When monoclinic NbVWMo2 [P21/m] is calculated with DFT-r2SCAN, the C11 is 383 GPa, the C12 is 170 GPa, the C13 is 182 GPa, the C22 is 359 GPa, the C23 is 208 GPa and the C33 is 351 GPa.
When monoclinic Sr2ZnAl2 [C2/m] is calculated with DFT-r2SCAN, the C46 is -2.2 GPa.
We ran DFT-r2SCAN on monoclinic Er2Co3Ge5 [C2/c] and found that its C44 is 80.5 GPa, its C55 is 62.4 GPa, its C66 is 84.5 GPa, its C15 is 14.8 GPa, its C25 is 0.3 GPa and its C35 is -0.5 GPa.
When SrAu2Al3 [C2/m] is calculated with DFT-r2SCAN, the C11 is 150 GPa, the C12 is 60.0 GPa, the C13 is 51.5 GPa, the C22 is 146 GPa, the C23 is 64.4 GPa and the C33 is 126 GPa.
We ran DFT-r2SCAN on hexagonal Eu(OH)3 (europium hydroxide) [P63/m] and found that its C11 is 107 GPa, its C12 is 43.9 GPa, its C13 is 54.2 GPa, its C33 is 164 GPa and its C44 is 17.4 GPa.
We ran DFT-r2SCAN on FePt4 [C2] and found that its C46 is 13.2 GPa.
When triclinic C6H8O6U [P-1] is calculated with r2SCAN+rVV10, the C44 is 11.5 GPa, the C55 is 5.5 GPa, the C66 is 31.9 GPa, the C14 is 2.5 GPa, the C15 is 0.1 GPa and the C16 is 18.5 GPa.
We ran DFT-r2SCAN on orthorhombic CaMg5Ga2 [Immm] and found that its C44 is 7.0 GPa, its C55 is 36.2 GPa and its C66 is 39.7 GPa.
We ran DFT-r2SCAN on Cu2F5 [P-1] and found that its C44 is 46.0 GPa, its C55 is 42.1 GPa, its C66 is 29.7 GPa, its C14 is -3.8 GPa, its C15 is -3.2 GPa and its C16 is 7.7 GPa.
We ran DFT-r2SCAN on La6NiAg [I4/mmm] and found that its C11 is 53.9 GPa, its C12 is 30.3 GPa, its C13 is 26.3 GPa, its C33 is 48.5 GPa, its C44 is 16.8 GPa and its C66 is 23.5 GPa.
We ran DFT-r2SCAN on V7Ge [Pm-3] and found that its C11 is 317 GPa, its C12 is 133 GPa and its C44 is 92.1 GPa.
We ran DFT-r2SCAN on monoclinic Sr2Pd6P [C2/m] and found that its C11 is 147 GPa, its C12 is 70.3 GPa, its C13 is 93.6 GPa, its C22 is 156 GPa, its C23 is 79.7 GPa and its C33 is 141 GPa.
We ran r2SCAN+rVV10 on monoclinic La4SbAsS2 [P2/m] and found that its C46 is 23.2 GPa.
We ran DFT-r2SCAN on tetragonal TiTaRh6 [P4/mmm] and found that its C11 is 504 GPa, its C12 is 112 GPa, its C13 is 195 GPa, its C33 is 418 GPa, its C44 is 194 GPa and its C66 is 110 GPa.
When tetragonal HfAu [P4/nmm] is calculated with DFT-r2SCAN, the C11 is 206 GPa, the C12 is 130 GPa, the C13 is 122 GPa, the C33 is 216 GPa, the C44 is 83.4 GPa and the C66 is 109 GPa.
When tetragonal LaBiS [P4/nmm] is calculated with r2SCAN+rVV10, the C11 is 129 GPa, the C12 is 67.1 GPa, the C13 is 25.1 GPa, the C33 is 130 GPa, the C44 is 31.7 GPa and the C66 is 68.7 GPa.
We ran DFT-r2SCAN on orthorhombic Sc2Sn5 [Pmmn] and found that its C44 is 39.3 GPa, its C55 is 33.7 GPa and its C66 is 60.4 GPa.
When SrCa2PN [P4/mmm] is calculated with DFT-r2SCAN, the C11 is 149 GPa, the C12 is 28.2 GPa, the C13 is 17.4 GPa, the C33 is 143 GPa, the C44 is 41.2 GPa and the C66 is 55.1 GPa.
We ran r2SCAN+U on monoclinic BaMn2FeSi2O9 [C2] and found that its C44 is 52.0 GPa, its C55 is 40.9 GPa, its C66 is 28.3 GPa, its C15 is 0.1 GPa, its C25 is -6.2 GPa and its C35 is -15.0 GPa.
When triclinic Cu3Nb2O8 [P-1] is calculated with DFT-r2SCAN, the C45 is -7.2 GPa, the C46 is 5.6 GPa and the C56 is -4.3 GPa.
When ThCoSn [P-62m] is calculated with DFT-r2SCAN, the C11 is 171 GPa, the C12 is 70.4 GPa, the C13 is 98.3 GPa, the C33 is 188 GPa and the C44 is 63.9 GPa.
We ran DFT-r2SCAN on monoclinic Ba3Zn2Ga3 [C2/m] and found that its C46 is -1.4 GPa.
We ran DFT-r2SCAN on orthorhombic Y2NiPt [Amm2] and found that its C44 is 34.3 GPa, its C55 is 43.4 GPa and its C66 is 30.1 GPa.
When hexagonal CaRh3Cu2 [P6/mmm] is calculated with DFT-r2SCAN, the C11 is 223 GPa, the C12 is 113 GPa, the C13 is 96.4 GPa, the C33 is 245 GPa and the C44 is 62.7 GPa.